Simulation summary

crystal & symmetry & case & theory & remark & result \\
\hline
product complex of the gas-phase protolysis Ta((CH3)3CN)(N(CH3)2)3 + HCl → Ta((CH3)3CN)(N(CH3)2)2Cl + HN(CH3)2 & - & singlet & ωB97X-D3(BJ) & - & entropy at 298 K and 1 bar relative to the separated reactants -152.0 J/(mol K); total Hirshfeld charge on the first reactant's atoms 0.15 e \\
amorphous phase of Si2N2O & - & reaction Si-N + H2 → Si-H + H-N of one molecule with one Si-N bond, at one 1.73 Å bond picked as typical, with the attacked Si bonded to 1 O and 3 N, and the leaving N to 3 Si at angles of 86° and 119° to the bond & r²SCAN on r²SCAN+rVV10 geometries & the same calculation in r2SCAN+rVV10 missed its lab check on reaction energies; a learned potential made the glass; the attacked bond doesn't fully break & reaction energy (from the free gas and the empty glass, negative if favourable) 1.84 eV \\
WS2⁻ + O dissociation channel of electron attachment to an isolated WOS2 molecule & - & - & r²SCAN-D4//ωB97X-D3(BJ) & not checked against measurements & thermochemical threshold energy at 0 K 4.23 eV \\
ZrCl4 adsorbed on α-cristobalite SiO2(101) with 2.4 –OSi(CH3)3 and 2.4 –OH per nm² & - & coverage 0.61 per nm², intact & ωB97M-V//r²SCAN+rVV10 & not checked against measurements; distant slab atoms move, so it may depend on the cell's size; one of several forms of this termination & adsorption energy (negative if bound) -1.15 eV \\
bare (001) surface of the monoclinic polymorph of WO3 & - & ordered monolayer of the carboxylic acid C12H24O2 (R-COOH → RCOO* + H*, R = undecyl, H* on a surface anion), 3.69 molecules per nm², 2 per cell & r²SCAN+rVV10 on rev-vdW-DF2 geometries & this kind of calculation missed its lab check; such changes were mostly too negative; protons moved, so the layer isn't quite the equation's product & change in work function on coating (the step in the vacuum level, with no band bending) -2.01 eV \\
gaseous Al(tBu)2 & - & name: bis(tert-butyl)aluminium & binary-encounter-Bethe (BEB) theory on Hartree-Fock orbitals with an ωB97M-V threshold & not checked against measurements & total electron-impact ionization cross section at 50 eV 24.0 Å²; total electron-impact ionization cross section at 70 eV 25.1 Å²; total electron-impact ionization cross section at 100 eV 24.1 Å²; total electron-impact ionization cross section at 200 eV 18.7 Å²; total electron-impact ionization cross section at 500 eV 10.8 Å²; total electron-impact ionization cross section at 1000 eV 6.50 Å² \\
bare Ru(0001) versus amorphous Ta2O5 with 4.7 OH per nm² & - & initial uptake of bis(2,4-dimethylpentadienyl)ruthenium with no inhibitor, precursor at 10 Pa & transition-state theory on rev-vdW-DF2//r²SCAN+rVV10 (no better than guessing on published processes) & this method missed its lab check on sticking probabilities; first steps on ideal surfaces, not a film's selectivity; one patch of a glass that a learned potential made; the slab has a lower form; this approach missed its lab check on selectivity; uptake on Ru(0001) may be too high; uptake on Ta2O5 may be too high & log10 of the uptake rate on Ru(0001) over that on Ta2O5 (150 °C) 1.6; log10 of the uptake rate on Ru(0001) over that on Ta2O5 (250 °C) 1.1; log10 of the uptake rate on Ru(0001) over that on Ta2O5 (350 °C) 0.9 \\
gas-phase dissociative ionization e⁻ + GeMeBr2 → GeMeBr⁺ + Br + 2 e⁻ & - & - & CCSD(T)//ωB97X-D3(BJ) & not checked against measurements & thermochemical threshold energy at 0 K 10.71 eV \\
anatase TiO2 supercell of 8 formula units with 2 Ti replaced by Al and 1 O vacancy & - & lowest arrangement found, (101) film at -2% biaxial strain, space group P-1, the ideal anatase cell's axes & GGA-PBEsol & the same calculation in PBEsol on the r2SCAN+rVV10 structure missed its lab check; the anatase cell is partly reconstructed; functionals give different space groups; for one orientation of the dopants & optical permittivity along a 5.47; optical permittivity along b 5.54; optical permittivity along c 5.60 \\
(Ca, Hf)-codoped w-AlN with Ca on 16.7% and Hf on 16.7% of cation sites & - & stress-free, one quasi-random Al32Ca8Hf8N48 cell & r²SCAN+rVV10 & - & longitudinal sound speed along c at open circuit 7.31 km/s \\
hydroxylated α-Al2O3(0001), with 15.3 bridging OH per nm² & - & C atom (in a molecule with no bond to the surface; bonded to 3 H and C; one of 2 alike) of intact adsorbed acetylacetone (enol), coverage 0.73 per nm² & PBEsol ΔSCF on r²SCAN+rVV10 geometries & not checked against measurements & core-level C 1s binding-energy shift (relative to C bonded to 3 H and C in gaseous Hacac, 1.50 Å from its heavy neighbour) -1.13 eV \\
scission of surface-bound CCHCC into surface-bound CHC and C2 on W(110) & - & - & RPBE//rev-vdW-DF2 & - & activation barrier from the adsorbed reactant 0.33 eV \\
Cu(001)–Ir(001) junction of two fcc metals & - & listed from the bottom up, matched at 10:9 surface cells, strained by up to 1%, each crystal's close-packed rows turned from the last one's by 18° & r²SCAN & an idealized interface & interlayer spacing (between the lower Cu and the upper Ir) 1.86 Å; shortest Cu-Ir distance (between the lower Cu and the upper Ir) 2.51 Å \\
Ge_Si defect 4.2 Å beneath the Si-terminated MnP-type RhSi(011) surface & - & axes b < a < c & r²SCAN+rVV10 on rescaled rev-vdW-DF2 geometries & the same calculation in rev-vdW-DF2 missed its lab check on pure metals & substitution energy (Ge taken from solid Ge, Si returned to solid Si) 0.64 eV \\
diamond cubic silicon & - & As_Si–In_Si pair, charge 0, atom: As with 3 Si at 2.39 Å and 1 In at 2.62 Å, part of the defect & PBEsol ΔSCF on r²SCAN geometries & such values missed their lab check; one k-point can split like atoms by about 0.3 eV & core-level As 3d binding-energy shift (relative to As on Si's site at charge +1) -0.71 eV \\
gas-phase reaction e + HN3 → N2H + N⁺ + 2e & - & parent molecule: hydrazoic acid & B2GP-PLYP-D3(BJ)//ωB97X-D3(BJ) & this method's mean absolute error is over its lab check's limit & thermochemical threshold energy at 0 K 18.94 eV \\
hexagonal ruthenium & P63/mmc & ruthenium divacancy & r²SCAN + transition-state theory with r²SCAN vibrations & this method missed its lab check on diffusion in compounds, but not in pure metals & log10 of the defect's own diffusion coefficient in cm²/s at 300 °C (in the basal plane) -14.2 \\
amorphous In-Ga-Zn-O (In:Ga:Zn = 1:3:2) & - & O atom (bonded to 1 In, 1 Ga and 1 Zn at 1.77 to 2.13 Å), defect-free, quenched sample 5 & r²SCAN with semicore states & such values missed their lab check; a learned potential made the glass & quadrupole coupling C_Q of ¹⁷O 4.25 MHz \\
hexagonal titanium silicon carbide & P63/mmc & aluminum diffusing by the vacancy mechanism, on Si's site, paired with a vacancy of Si & r²SCAN & - & Bader charge of Al (at the transition state) -0.08 e; magnetic moment of Al (at the transition state) 0.04 μB; relaxation volume (at the transition state) 5.6 Å³; shortest Al-Si distance (at the transition state) 2.48 Å; shortest Al-Ti distance (at the transition state) 2.54 Å \\
free pair of neutral helium and platinum atoms & - & lowest electronic state found, relative to the separate atoms & scalar-relativistic MP2 & not checked against measurements; lacks spin-orbit coupling, which matters here & interaction energy (1.2 Å apart) 4.378 eV; interaction energy (1.3 Å apart) 2.189 eV; interaction energy (1.4 Å apart) 1.010 eV; interaction energy (1.5 Å apart) 0.420 eV; interaction energy (1.6 Å apart) 0.164 eV; interaction energy (1.8 Å apart) 0.095 eV \\
gaseous Al(NMe2)2 & - & name: bis(dimethylamido)aluminium & ωB97M-V without VV10//ωB97X-D3(BJ) & not checked against measurements & mean static electronic polarizability 16.1 Å³ \\
HNMe2 adsorbed on fluorinated monoclinic HfO2(-111), with 18.3 F per nm² & - & coverage 0.76 per nm², intact & HSE06-D3//r²SCAN+rVV10 & not checked against measurements; the surface is metastable, as it has a lower form; a bond of the surface opens & adsorption energy (negative if bound) -1.40 eV \\
transition state of the gas-phase protolysis MoH2Cp2 + HCOOH → MoH(HCOO)Cp2 + H2 & - & singlet path & ωB97X-D3(BJ) & - & Mo-H distance (breaking bond) 2.34 Å; Mo-H Mayer bond order (breaking bond) 0.20; H-O distance (breaking bond) 1.87 Å; H-O Mayer bond order (breaking bond) 0.00; Mo-O distance (forming bond) 2.79 Å; Mo-O Mayer bond order (forming bond) 0.22 \\
gaseous RuCl4 & - & - & ωB97M-V//ωB97X-D3(BJ) & a ground state's spin is unsure & energy of the quintet relative to the singlet 25.2 kJ/mol; energy of the triplet relative to the singlet 33.0 kJ/mol \\